{"formula": "Gd2CoAl4Ge2", "sg": "I4/mmm", "xc": "PBEsol", "density of states within about 0.2 eV of the Fermi energy [states/eV per atom]": 0.342, "spin polarization near E_F [%]": -27.04, "largest atomic spin magnetic moment [Bohr magnetons]": 6.986}
{"formula": "AgGe2As3", "sg": "Cc, #9", "xc": "MACE-MPA-0 (machine-learned potential)", "remark": "without LO-TO splitting", "maximum zone-center phonon frequency (no LO-TO splitting) [cm⁻¹]": 238}
{"formula": "NbRh", "sg": "P4/mmm", "case": "(101) surface, 9.1 Å film", "xc": "PBEsol", "WF [eV]": 4.67}
{"formula": "MgY2Ga2", "sg": "P4/mbm, #127", "case": "(100) face, thickness t = 11.0 Å", "xc": "r2SCAN", "E_surf [J/m2]": 1.42}